First-principles data

With r²SCAN+rVV10 on r²SCAN geometries, we obtain for an extra Ir atom in amorphous HfO2 (charge +2, Fermi level at mid-gap, mean over cells' lowest sites) (remark: not checked against measurements; a learned potential made the glass; the glass settled further in some cells) a dissolution energy relative to bulk Ir of 3.38 eV and a solution energy with a gas-phase Ir atom as reference of -4.19 eV.